DFT results

compound; space group; system; functional; remark; result
Br1 Ca1 O1; -; chlorine at the bromine position (Cl_Br) in a sheet, 1 in every 8 substituted; DFT-r2SCAN; doubtful; conduction band minimum below the vacuum level 4.3 eV
Mg3 Ru2 Y4(110) slab; P2/m; 6.8 Å thick; DFT-r2SCAN; -; surface energy per unit area 1.1 J m-2
Ca2 I1 N2(010) slab; C2/c; 4.1 Å thick; DFT-PBEsol; -; electron work function 2.6 eV
ordered Mg0.25Zn0.75Se; P-43m; phosphorus at the selenium position (P_Se), 1 in every 16 substituted; EV93; -; "theoretical largest spacing between adjacent energy levels near the Fermi level 2.126 eV; theoretical energy separation between the highest filled and lowest empty states 0.000 eV"
Al4 Ni1 Sc2 Si2; -; (001)-oriented slab, ~9 Å thick, indexed on the ordered crystal's axes, outermost Sc replaced by Lu; DFT-PBEsol; -; electron work function 3.0 eV
Ge1 Ru1 Si1(001) slab; P4/nmm; 21.5 Å thick; DFT-HSE06; -; theoretical bandgap energy 0.0 eV
ordered Ba0.75Sr0.25Au; Im-3m; neutral strontium vacancy defect (v_Sr), relative to the pure elements, supercell of 32 atoms; DFT-PBEsol; -; E_form 1.6 eV
F4 Ge1 Mg1; P1; nanosheet, thickness of 2 layers; DFT (LDA); -; theoretical lowest direct bandgap 4.537 eV
Ga1 Mn1 Pd2; P4/mmm; -; DFT-PBEsol; -; "a-axis lattice constant 3.967 angstrom; cell length c 3.611 angstrom"
Ag5 Sc4 Zr1; P4/mmm; -; DFT-r2SCAN; -; theoretical bandgap energy 0.0 eV
Cr1 Fe3 Sb4(10-10) slab; P-3m1; 3.4 Å thick; HSEsol; -; theoretical bandgap energy 0.0 eV
wurtz-stannite AgCd2GaS4; -; bismuth at the sulfur position (Bi_S) (site 3 of 3), 1 in every 16 substituted; vdW-DF-cx; -; net spin magnetic moment per cell 1 μB
CoSn8; P31m; neutral Sn interstitial, 27-atom cell; DFT-PBEsol; -; maximum atomic displacement in the host lattice 1.115 angstrom
Al2 Au1 Ga1 La1(100) slab; Imm2; 8.6 Å thick; WC; -; electron work function 3.8 eV
Br3 I3 Mg2 Mn1; P1; -; LAK; doubtful; CBM effective mass 1.57 m0
Hf1 Nb1 S8 Sn2; -; nanosheet; DFT-r2SCAN; -; density of electronic states g(E) within roughly 0.4 eV on either side of the Fermi level 0.265 states/eV per atom